Simulation summary

Within ωB97M-V//ωB97X-D3(BJ), gaseous Pt(PF3)2 (name: bis(trifluorophosphine)platinum) is found to have a Pt 5d share of the orbital emptied by vertical ionization of 57 %, a Pt 6s share of the orbital emptied by vertical ionization of 31 %, a P 3p share of the orbital emptied by vertical ionization of 6 % and a root-mean-square radius of the orbital emptied by vertical ionization of 1.4 Å.